Simulation summary

Formula, Case, Theory, Work function [eV]
E-phase TiNiSi, "(001)-oriented surface, thickness t = 3.5 Å", DFT-LDA, 3.82